Calculated properties

## Ga3Nb3Ti2 in I4/m, tetragonal
r2SCAN results
calculated energy band gap: 0.00 eV

## Br6LiRb2Rh in P-3m1, trigonal
r2SCAN+rVV10 results
mean atomic volume: 28.8 A^3/atom

## Br2FKSn in Imm2, orthorhombic
r2SCAN+rVV10 results
crystal density: 4.03 g/cm3
formation energy ΔE_cp relative to the most competing phases: 51 meV per atom
cohesive energy E_c: 3.40 eV/atom

## CdI5La in C2/m, monoclinic
HSE06+D3 results
calculated energy band gap: 2.63 eV

## MoPTi in P-62m, hexagonal
r2SCAN results
ΔE_f: -0.99 eV/atom

## AlBeN3W in P3m1, trigonal
HSE06 results
calculated energy band gap: 1.65 eV

## BiKO6Ti2 in C2/m, monoclinic
HSE06 results
mean atomic volume: 16.9 A^3/atom

## GaGeS in R-3m, rhombohedral
a calculation of effective masses (r2SCAN on HSE06+D3's structure, without spin-orbit coupling) results
lowest hole effective mass in any crystal direction: 0.26 m₀
splitting between the top two valence bands at the VBM: 0.00 eV
smallest vertical gap to the next band up among states near the conduction band edge: 0.90 eV
smallest energy separation to the next band among states near the valence band maximum: 0.00 eV

## MgBr2 in Ibam
HSE06 results
calculated smallest valence-to-conduction band separation at the same k-point: 5.35 eV
experiment: MgBr2 (P-3m1): band gap = 8.2 eV

## Hg2O2Sr in C2/m, monoclinic
r2SCAN+rVV10 results
magnetic moment: 0.00 μ_B/atom

## half-Heusler HfIrSb in F-43m
r2SCAN+rVV10 results
mean atomic volume: 20.6 A^3/atom

## Ca2O6PdTi in P21/m, monoclinic, gap: HSE06, wavelength: 589, thickness: 500
r2SCAN with independent particles and HSE06's gap results
spread in the absorption edge across light polarizations: 0.09 eV
α(589 nm): 0.40 per μm
photovoltaic efficiency limit for an absorber thickness of 500 nm: 16.7 %
independent-particle electronic dielectric constant: 7.09